Calculated properties

formula; symmetry; system; method; result
tetragonal GeMo₂O₆; P4₂/mnm; -; HSE06 hybrid DFT; theoretical energy gap 1.00 eV
CuThNS; R-3m; -; r2SCAN meta-GGA; atomic volume 17.3 Å^3/atom
orthorhombic Fe₂Zr₂GeSi; Pmma; (012) slab; r2SCAN meta-GGA; surface energy γ 2.14 J/m^2
tetragonal ordered Hg₀.₅Zn₀.₅Te; P-4m2; -; HSE06 hybrid DFT; "theoretical smallest direct gap 0.97 eV; theoretical band gap in the presence of spin-orbit coupling 0.67 eV"